Simulation summary

| formula | space group | system | functional | remark | result |
|---|---|---|---|---|---|
| rock-salt magnesia | - | point defect $\mathrm{Bi_{Mg}}$, +1 charge state, excluding phonon scattering by free carriers | PBEsol (partly with r2SCAN force constants) + T-matrix and Boltzmann transport | the same calculation in r2SCAN missed its lab check on dopants that give free carriers; the defect's scattering is probably a little low | lattice thermal conductivity at 300 K (1e17 defects/cm³) 54.2 W/(m K); lattice thermal conductivity at 300 K (1e18 defects/cm³) 53.6 W/(m K); lattice thermal conductivity at 300 K (1e19 defects/cm³) 49.3 W/(m K); lattice thermal conductivity at 300 K (1e20 defects/cm³) 32.7 W/(m K); lattice thermal conductivity at 300 K (1e21 defects/cm³) 11.1 W/(m K) |
| indium gallium zinc oxide | R3m | point defect $\mathrm{Co_{Ga}}$, ordered supercell, charge state 0, 2 unpaired spins, isotropic average | HSE06 (partly with r2SCAN force constants) + T-matrix and Boltzmann transport | the same calculation in r2SCAN missed its lab check; leaves out scattering by the defect's spin or reorientation; the real, disordered material conducts heat much less well | lattice thermal conductivity at 300 K (1e17 defects/cm³) 25.4 W/(m K); lattice thermal conductivity at 300 K (1e18 defects/cm³) 25.4 W/(m K); lattice thermal conductivity at 300 K (1e19 defects/cm³) 25.4 W/(m K); lattice thermal conductivity at 300 K (1e20 defects/cm³) 25.0 W/(m K); lattice thermal conductivity at 300 K (1e21 defects/cm³) 22.4 W/(m K) |
| beta-silicon nitride | - | point defect $\mathrm{As_{Si}}$, direction-averaged, q = +1, n$_{def}$ = 1e20 cm⁻³, carrier-phonon scattering not included | HSE06 (partly with r2SCAN force constants) + T-matrix and Boltzmann transport | the same calculation in r2SCAN missed its lab check on dopants that give free carriers; the defect's scattering is probably a little low; this method makes the pure crystal's conductivity far too high | lattice thermal conductivity at 300 K (with only the defect's force-constant change) 191 W/(m K) |
| wurtzite GaN | P63mc | interstitial O, charge -2, no free-carrier scattering, 1e20 defects/cm³, averaged over directions | r2SCAN + T-matrix and Boltzmann transport | this method missed its lab check on dopants that give free carriers; the defect's scattering is probably a little low | lattice thermal conductivity at 300 K (with only the defect's force-constant change, as if it had no mass) 99.8 W/(m K) |
| α-aluminum oxide | R$\bar{3}$c | point defect $\mathrm{N_{O}}$, orientationally averaged, +5 charge state, N displaced on relaxation into an interstitial–vacancy-like pair, without phonon–carrier scattering | HSE06 (partly with r2SCAN force constants) + T-matrix and Boltzmann transport | the same calculation in r2SCAN missed its lab check on dopants that give free carriers; the defect's scattering is probably a little low | lattice thermal conductivity at 300 K (1e17 defects/cm³) 37.3 W/(m K); lattice thermal conductivity at 300 K (1e18 defects/cm³) 37.0 W/(m K); lattice thermal conductivity at 300 K (1e19 defects/cm³) 34.8 W/(m K); lattice thermal conductivity at 300 K (1e20 defects/cm³) 24.2 W/(m K); lattice thermal conductivity at 300 K (1e21 defects/cm³) 11.4 W/(m K) |
| cubic indium(III) oxide | - | point defect $\mathrm{Cu_{i}}$, +1 charge state, excluding phonon scattering by free carriers | HSE06 (partly with r2SCAN force constants) + T-matrix and Boltzmann transport | the same calculation in r2SCAN missed its lab check on dopants that give free carriers; the defect's scattering is probably a little low | lattice thermal conductivity at 300 K (1e17 defects/cm³) 12.7 W/(m K); lattice thermal conductivity at 300 K (1e18 defects/cm³) 12.6 W/(m K); lattice thermal conductivity at 300 K (1e19 defects/cm³) 11.4 W/(m K); lattice thermal conductivity at 300 K (1e20 defects/cm³) 7.96 W/(m K) |
| wurtzite AlN | P63mc | W on Al's site, charge +3, no free-carrier scattering, averaged over directions | HSE06 (partly with r2SCAN force constants) + T-matrix and Boltzmann transport | the same calculation in r2SCAN missed its lab check on dopants that give free carriers; the defect's scattering is probably a little low | lattice thermal conductivity at 300 K (1e17 defects/cm³) 337 W/(m K); lattice thermal conductivity at 300 K (1e18 defects/cm³) 314 W/(m K); lattice thermal conductivity at 300 K (1e19 defects/cm³) 224 W/(m K); lattice thermal conductivity at 300 K (1e20 defects/cm³) 86.9 W/(m K) |
| cubic indium(III) phosphide | F$\bar{4}$3m | point defect $\mathrm{O_{P}}$, defects of charge +1 at 1 × 10²⁰ cm⁻³, no scattering by free electrons or holes | r2SCAN + T-matrix and Boltzmann transport | this method missed its lab check on dopants that give free carriers; the defect's scattering is probably a little low; the change in the bonds probably reaches beyond the atoms calculated | lattice thermal conductivity at 300 K (free paths limited by boundaries to 20 nm) 4.38 W/(m K); lattice thermal conductivity at 300 K (free paths limited by boundaries to 100 nm) 11.0 W/(m K); lattice thermal conductivity at 300 K (free paths limited by boundaries to 1000 nm) 25.1 W/(m K) |
| 4H-silicon carbide | P6$_3$mc | point defect $\mathrm{O_{C}}$, 4H polytype, off-center O on the hexagonal C site, neutral charge state, directionally averaged | PBEsol (partly with r2SCAN force constants) + T-matrix and Boltzmann transport | the same calculation in r2SCAN missed its lab check; rough, as it's largely extrapolated to long waves; from a small supercell, whose images affect the defect strongly | lattice thermal conductivity at 300 K (1e21 defects/cm³) 59.0 W/(m K) |
| cubic boron nitride | - | V_N, +3 charge state, excluding phonon scattering by free carriers | PBEsol (partly with r2SCAN force constants) + T-matrix and Boltzmann transport | the same calculation in r2SCAN missed its lab check on dopants that give free carriers; the defect's scattering is probably a little low; a lower structure may have been missed; this charge state may not be the stable one | lattice thermal conductivity at 300 K (1e17 defects/cm³) 866 W/(m K); lattice thermal conductivity at 300 K (1e18 defects/cm³) 844 W/(m K); lattice thermal conductivity at 300 K (1e19 defects/cm³) 692 W/(m K); lattice thermal conductivity at 300 K (1e20 defects/cm³) 333 W/(m K); lattice thermal conductivity at 300 K (1e21 defects/cm³) 112 W/(m K) |
| beta-Ga2O3 | C2/m | Cu on Ga's site, octahedral Ga site, neutral, 2 unpaired electrons, 1e20 defects/cm³, averaged over directions | r2SCAN + T-matrix and Boltzmann transport | this method missed its lab check; leaves out scattering by the defect's spin or reorientation | lattice thermal conductivity at 300 K (with only the defect's mass change) 18.7 W/(m K); lattice thermal conductivity at 300 K (with only the defect's force-constant change) 18.3 W/(m K) |
| baddeleyite-type hafnia | - | point defect $\mathrm{S_{O}}$, 3-fold coordinated O site, q = 0, S off-center after relaxation, defect density 1e20 cm⁻³, orientational average | HSE06 (partly with r2SCAN force constants) + T-matrix and Boltzmann transport | the same calculation in r2SCAN missed its lab check; the host's anharmonic force constants fit less well than usual | lattice thermal conductivity at 300 K (free paths limited by boundaries to 20 nm) 4.70 W/(m K); lattice thermal conductivity at 300 K (free paths limited by boundaries to 100 nm) 7.06 W/(m K); lattice thermal conductivity at 300 K (free paths limited by boundaries to 1000 nm) 9.77 W/(m K) |
| zinc-blende aluminium phosphide | F$\bar{4}$3m | point defect $\mathrm{Y_{Al}}$, neutral defects at 1e20 cm⁻³ | r2SCAN + T-matrix and Boltzmann transport | this method missed its lab check | lattice thermal conductivity at 300 K (with only the defect's mass change) 54.5 W/(m K); lattice thermal conductivity at 300 K (with only the defect's force-constant change) 51.6 W/(m K) |
| c-boron arsenide | - | point defect $\mathrm{Ta_{i}}$, defects of charge +1 at 1 × 10²⁰ cm⁻³, no scattering by free electrons or holes | HSE06 (partly with r2SCAN force constants) + T-matrix and Boltzmann transport | the same calculation in r2SCAN missed its lab check on dopants that give free carriers; from a small supercell, whose images affect the defect strongly | lattice thermal conductivity at 300 K (free paths limited by boundaries to 20 nm) 13.3 W/(m K); lattice thermal conductivity at 300 K (free paths limited by boundaries to 100 nm) 23.5 W/(m K); lattice thermal conductivity at 300 K (free paths limited by boundaries to 1000 nm) 32.5 W/(m K) |
| rutile SnO2 | P42/mnm | N on O's site, charge -1, no free-carrier scattering, 1e20 defects/cm³ | r2SCAN + T-matrix and Boltzmann transport | this method missed its lab check on dopants that give free carriers; the defect's scattering is probably a little low | lattice thermal conductivity at 300 K (perpendicular to c) 38.6 W/(m K); lattice thermal conductivity at 300 K (along c) 56.5 W/(m K) |
| B3 aluminum arsenide | - | point defect $\mathrm{H_{As}}$, neutral, H relaxed off-center, resembling a vacancy-interstitial pair | r2SCAN + T-matrix and Boltzmann transport | this method missed its lab check | lattice thermal conductivity at 300 K (1e17 defects/cm³) 99.9 W/(m K); lattice thermal conductivity at 300 K (1e18 defects/cm³) 94.8 W/(m K); lattice thermal conductivity at 300 K (1e19 defects/cm³) 67.6 W/(m K); lattice thermal conductivity at 300 K (1e20 defects/cm³) 27.3 W/(m K); lattice thermal conductivity at 300 K (1e21 defects/cm³) 9.03 W/(m K) |
| zinc-blende GeSi | F$\bar{4}$3m | point defect $\mathrm{F_{i}}$, ordered host, defect in charge state -1, excluding free-carrier scattering | HSE06 (partly with r2SCAN force constants) + T-matrix and Boltzmann transport | the same calculation in r2SCAN missed its lab check on dopants that give free carriers; the real, disordered material conducts heat much less well | lattice thermal conductivity at 300 K (1e17 defects/cm³) 133 W/(m K); lattice thermal conductivity at 300 K (1e18 defects/cm³) 132 W/(m K); lattice thermal conductivity at 300 K (1e19 defects/cm³) 125 W/(m K); lattice thermal conductivity at 300 K (1e20 defects/cm³) 90.3 W/(m K); lattice thermal conductivity at 300 K (1e21 defects/cm³) 40.6 W/(m K) |
| cubic diamond (carbon) | - | substitutional vanadium atom, defect charge +1, V in a relaxed off-site position, scattering by free carriers excluded | HSE06 (partly with r2SCAN force constants) + T-matrix and Boltzmann transport | the same calculation in r2SCAN missed its lab check on dopants that give free carriers; from a small supercell, whose images affect the defect strongly | lattice thermal conductivity at 300 K (1e17 defects/cm³) 2590 W/(m K); lattice thermal conductivity at 300 K (1e18 defects/cm³) 2390 W/(m K); lattice thermal conductivity at 300 K (1e19 defects/cm³) 1610 W/(m K); lattice thermal conductivity at 300 K (1e20 defects/cm³) 637 W/(m K) |
| tetragonal germania | - | V_Ge, charge state -4, free-carrier scattering neglected, directionally averaged | PBEsol (partly with r2SCAN force constants) + T-matrix and Boltzmann transport | the same calculation in r2SCAN missed its lab check on dopants that give free carriers; the defect's scattering is probably a little low; the change in the bonds probably reaches beyond the atoms calculated; a lower structure may have been missed; this charge state may not be the stable one | lattice thermal conductivity at 300 K (1e17 defects/cm³) 44.9 W/(m K); lattice thermal conductivity at 300 K (1e18 defects/cm³) 44.6 W/(m K); lattice thermal conductivity at 300 K (1e19 defects/cm³) 41.8 W/(m K); lattice thermal conductivity at 300 K (1e20 defects/cm³) 28.7 W/(m K); lattice thermal conductivity at 300 K (1e21 defects/cm³) 11.9 W/(m K) |
| zinc-blende GaAs | F-43m | S on As's site, charge +1, no free-carrier scattering | r2SCAN + T-matrix and Boltzmann transport | this method missed its lab check on dopants that give free carriers; the defect's scattering is probably a little low | lattice thermal conductivity at 300 K (1e17 defects/cm³) 42.6 W/(m K); lattice thermal conductivity at 300 K (1e18 defects/cm³) 42.5 W/(m K); lattice thermal conductivity at 300 K (1e19 defects/cm³) 41.8 W/(m K); lattice thermal conductivity at 300 K (1e20 defects/cm³) 36.3 W/(m K); lattice thermal conductivity at 300 K (1e21 defects/cm³) 20.8 W/(m K) |